{"compound": "Mg2ZrLi", "space_group": "P4/mmm", "system": "on the lattice of Mg2ZrCu", "method": "PBEsol", "mean distance to the nearest neighbour [Å]": 2.850, "mean distance from the Li site to its 12 nearest neighbours [Å]": 2.867}
{"compound": "Mo5 Nb1 Rh2", "space_group": "P-4m2, no. 115", "system": "constrained to the Ta5NbRh2 lattice", "method": "r2SCAN", "mean distance to the nearest neighbour [Å]": 2.629, "mean distance from the Mo site to its 14 nearest neighbours [Å]": 2.987}
{"compound": "Hf1 N4 Nb3", "space_group": "Pmmm, no. 47", "system": "constrained to the HfZr3N4 lattice", "method": "r2SCAN", "mean distance to the nearest neighbour [Å]": 2.244, "mean distance from the Nb site to its 6 nearest neighbours [Å]": 2.294}
{"compound": "Cd2 Cu1 Ga1 Se4", "space_group": "I-42m, no. 121", "system": "constrained to the CuHg2GaSe4 lattice", "method": "r2SCAN", "mean distance to the nearest neighbour [Å]": 2.499, "mean distance from the Cd site to its 4 nearest neighbours [Å]": 2.654}
{"compound": "cubic cadmium telluride", "system": "applied [110]–[001] shear of +0.75%", "method": "r2SCAN", "mean distance to the nearest neighbour [Å]": 2.838, "shortest distance from Te to its first shell of neighbours [Å]": 2.838, "longest distance from Te to its first shell of neighbours [Å]": 2.842}
{"compound": "ZrNbRe2", "space_group": "P4/mmm", "system": "+1.12% shear strain between [100] and [001]", "method": "r2SCAN", "mean distance to the nearest neighbour [Å]": 2.776, "shortest distance from Zr to its first shell of neighbours [Å]": 2.838, "longest distance from Zr to its first shell of neighbours [Å]": 2.860}
{"compound": "CuAu-type NbIr", "system": "ε = -1.5% along [100], all other strain components zero", "method": "r2SCAN", "mean distance to the nearest neighbour [Å]": 2.789, "shortest distance from Ir to its first shell of neighbours [Å]": 2.789, "longest distance from Ir to its first shell of neighbours [Å]": 2.861}
{"compound": "Y3Mg2In", "space_group": "P4/mmm", "system": "on the lattice of Y3Ag2In", "method": "r2SCAN", "mean distance to the nearest neighbour [Å]": 3.176, "mean distance from the Mg site to its 8 nearest neighbours [Å]": 3.178}